Within DFT-LDA, arsenic incorporated on the tin sublattice in Nb$_{4}$Co$_{4}$Sn$_{3}$Pb in P$\bar{4}$3m, No. 215 (1 of 6 replaced) (remark: doubtful: it includes the strain energy of another functional's geometry) is found to have a substitution energy of 0.02 eV.
Sb substituting for Cd (site 4 of 5) in Cd5STe4 in Cm (1 in 15) was studied in DFT (PBEsol) (remark: doubtful: it includes the strain energy of another functional's geometry), where its substitution energy equals 2.23 eV.
Mercury incorporated on the cadmium sublattice (site 1 of 2) in Cd$_{2}$ZnS$_{3}$ in P3m1, No. 156 (1 of 8 replaced) was studied in DFT (PBEsol) (remark: doubtful: it includes the strain energy of another functional's geometry), where its substitution energy equals 0.86 eV.
Within BLYP, mercury incorporated on the indium sublattice (site 3 of 3) in ordered In$_{1.5}$Al$_{0.5}$O$_{3}$ in R3, No. 146 (1 of 12 replaced) (remark: doubtful: it includes the strain energy of another functional's geometry) is found to have a substitution energy of 4.84 eV.
Bismuth incorporated on the cadmium sublattice (site 2 of 2) in cadmium telluride in C2, No. 5 (-1.5% (10$\bar{1}$0) epitaxial strain, dopant fraction 1/12) was studied in PET-MAD-S 1.6 (machine-learned potential), where its substitution energy equals 1.27 eV.
Within DFT (PBEsol), tin incorporated on the gallium sublattice in GaAlNP in Pmm2, No. 25 (1 of 8 replaced) (remark: doubtful: it includes the strain energy of another functional's geometry) is found to have a substitution energy of 1.02 eV.
Within revTPSS, I substituting for Cl in alpha-CsCl in Pm-3m (1 in 16) (remark: doubtful: it includes the strain energy of another functional's geometry) is found to have a substitution energy of 0.88 eV.
Within DFT (PBEsol), phosphorus incorporated on the selenium sublattice in a sheet of NbSSe (1 of 12 replaced) is found to have a substitution energy of 1.68 eV.
Indium incorporated on the silicon sublattice in 3C-silicon carbide (1 of 16 replaced) was studied in PW91 (remark: doubtful: it includes the strain energy of another functional's geometry), where its substitution energy equals 4.27 eV.
Within DFT-LDA, tin incorporated on the indium sublattice in ordered In$_{0.25}$Ga$_{0.25}$Al$_{0.5}$P in Pm, No. 6 (1 of 4 replaced) (remark: doubtful: it includes the strain energy of another functional's geometry) is found to have a substitution energy of 1.03 eV.
Within r2SCAN meta-GGA, zinc incorporated on the arsenic sublattice in ordered Ru$_{2}$As$_{0.5}$P$_{0.5}$ in P4mm, No. 99 (1 of 4 replaced) is found to have a substitution energy of 1.20 eV.
Within DFT (PBEsol), Bi substituting for Cd (site 1 of 3) in BeCd3Zn2S6 in P3m1 (1 in 9) is found to have a substitution energy of 2.43 eV.